| formula | symmetry | functional | bulk elastic modulus [GPa] |
|---|---|---|---|
| Sr-Ca-Mg-Ga compound Sr3CaMg6Ga2 | R3m, rhombohedral | PBEsol | 31 |
| MgZnSi2As4 | Pc, monoclinic | PET-OMat-S (machine-learned potential) | 61 |
| Zr-Ir compound Zr5Ir | Cmmm, orthorhombic | PBEsol | 123 |
| Ti-Pt-Ga compound Ti3Pt2Ga | P4/mmm, tetragonal | PET-OMAD-S (machine-learned potential) | 155 |